Calculated properties

## RbCo₂Al₉ (No. 191), (202̄1) slab, spin polarization neglected
r2SCAN results
γ_surf: 1.27 J/m²

## A15 Mo₃Al (No. 223), (110) slab
r2SCAN results
γ_surf: 3.05 J/m²

## AgCd2GaS4 (I-42m), (110) surface
r²SCAN+rVV10 results
γ_surf: 0.60 J/m²

## L12 ScPt₃, (111) slab
r2SCAN results
γ_surf: 1.97 J/m²

## Y2Cu7 (R-3m), (01-15) surface
r2SCAN results
γ_surf: 1.44 J/m²

## Zn₃In₂Te₆ (No. 146), (101̄1) slab
r²SCAN+rVV10 results
γ_surf: 0.52 J/m²

## CsCl-type ScAg, (111) slab
r2SCAN results
γ_surf: 1.36 J/m²

## C15 MgCu₂, (111) slab
r2SCAN results
γ_surf: 1.42 J/m²

## Al₂Si₂O₇ (No. 15), (111̄) slab
r²SCAN+rVV10 results
γ_surf: 1.26 J/m²

## half-Heusler PrPtBi, (210) slab
r²SCAN+rVV10 results
γ_surf: 1.28 J/m²

## CuBSeS (No. 24), (110) slab
r2SCAN results
γ_surf: 0.31 J/m²

## Ag₁₆Cu₈RhP₇Se₃₂ (No. 1), (010) slab
r2SCAN results
γ_surf: 0.25 J/m²

## Al₅Sb₃Te₃ (No. 25), (132) slab
r²SCAN+rVV10 results
γ_surf: 0.65 J/m²

## Y₅Al₃C₄ (No. 127), (100) slab
r²SCAN+rVV10 results
γ_surf: 1.75 J/m²

## Mg₄PtCu (No. 97), (312) slab
r2SCAN results
γ_surf: 1.12 J/m²

## ZrGe (No. 63), (111) slab
r2SCAN results
γ_surf: 1.19 J/m²

## SbAs₃Te₆ (No. 11), (102) slab
r²SCAN+rVV10 results
γ_surf: 0.28 J/m²

## Rb3Au7 (Cmmm), (201) surface
r2SCAN results
γ_surf: 0.44 J/m²

## Ir5Pt (P4/mmm), (001) surface
r2SCAN results
γ_surf: 2.36 J/m²

## YNbSi (P4/nmm), (001) surface
r²SCAN+rVV10 results
γ_surf: 1.12 J/m²

## SrCa₇Zn₂₄O₃₂ (No. 1), (11̄0) slab
r2SCAN results
γ_surf: 0.72 J/m²

## LaGeI (No. 164), (0001) slab
r²SCAN+rVV10 results
γ_surf: 0.11 J/m²

## V₂B₃ (No. 63), (111) slab
r2SCAN results
γ_surf: 2.97 J/m²

## Y₄Ni₃Bi₈ (No. 111), (001) slab, spin polarization neglected
r²SCAN+rVV10 results
γ_surf: 0.84 J/m²